α-cristobalite SiO2(101) with 4.9 single silanols per nm², surface O atom (bonded to Si, and to Hf of the adsorbate; 0.4 Å below the adsorbate-free surface's top heavy atom) beside the adsorbed product of the step Hf-O-H* + Zr(NMe2)4 → Hf-O-Zr(NMe2)3* + HNMe2 (earlier: HfCl4 binds at O-H and loses Cl as HCl, then H2O replaces the grafted group's Cl with OH, releasing HCl (three times)), coverage 0.61 per nm²
functional: r²SCAN ΔSCF on r²SCAN+rVV10 geometries
remark: its lab check passed, but had no case like this; the product may have lower forms
EB(O 1s) (adsorbate-free surface E_vac = 0, calibrated to one experimental line): 537.00 eV
XPS chemical shift of O 1s from the substrate component: -0.97 eV
O 1s CLS in the initial-state approximation, relative to the substrate peak: -0.34 eV
O 1s final-state shift vs. the substrate line: -0.63 eV

hydroxylated monoclinic HfO2(-111), with 2.3 terminal OH and 2.3 bridging OH per nm², surface O atom (bonded to H and Hf, and to Mo of the adsorbate; donating an H bond to O; 0.1 Å above the adsorbate-free surface's top heavy atom) beside intact adsorbed MoF6, coverage 0.76 per nm²
functional: PBEsol ΔSCF on r²SCAN+rVV10 geometries
remark: its lab check passed, but had no case like this; partly dissociated, with a bond stretched by over 18%
EB(O 1s) (adsorbate-free surface E_vac = 0, calibrated to one experimental line): 537.07 eV
XPS chemical shift of O 1s from the substrate component: 1.72 eV

hydrogen-passivated Si(111) surface with one H per outermost Si atom, O atom (in C5H3F6O2; bonded to H and C; donating an H bond to O) of reacted hexafluoroacetylacetone (enol) (turned into C5H3F6O2 (with H from the slab, on Si)), at a coverage of 0.87/nm²
functional: PBEsol ΔSCF on r²SCAN+rVV10 geometries
remark: its lab check passed, but had no case like this; other products may be lower
EB(O 1s) (adsorbate-free surface E_vac = 0, calibrated to one experimental line): 538.15 eV

amorphous InGaZnO4 with 6.9 OH per nm², O atom (bonded to C and Si, and to Ga of the surface) of intact adsorbed Si(OEt)4, coverage 0.86 per nm²
functional: HSE06 ΔSCF on r²SCAN+rVV10 geometries
remark: its lab check passed, but had no case like this; one small patch, and a learned potential made the glass; the surface is metastable, as it has a lower form; partly dissociated, with a bond stretched by over 18%; a bond of the surface opens
EB(O 1s) (adsorbate-free surface E_vac = 0, calibrated to one experimental line): 536.55 eV
XPS chemical shift of O 1s from the substrate component: 2.01 eV

hydroxylated α-Al2O3(0001), with 15.3 bridging OH per nm², surface O atom (bonded to H and 2 Al, and to Zr of the adsorbate; donating 2 H bonds to O; level with the adsorbate-free surface's top heavy atom; one of 3 alike) beside intact adsorbed ZrCl4, coverage 0.73 per nm²
functional: PBEsol ΔSCF on r²SCAN+rVV10 geometries
remark: its lab check passed, but had no case like this
EB(O 1s) (adsorbate-free surface E_vac = 0, calibrated to one experimental line): 536.05 eV
XPS chemical shift of O 1s from the substrate component: 1.71 eV

amorphous Si3N4 slab terminated by NH2 (4.3 nm⁻²) and NH (4.3 nm⁻²), O atom (in C7H6O; bonded to C, and to Si of the surface) of reacted benzaldehyde (inserted into a surface Si-N bond), at a coverage of 0.86/nm²
functional: r²SCAN ΔSCF on r²SCAN+rVV10 geometries
remark: its lab check passed, but had no case like this; one small patch, and a learned potential made the glass; the surface is metastable, as it has a lower form; other products may be lower
EB(O 1s) (adsorbate-free surface E_vac = 0, calibrated to one experimental line): 536.52 eV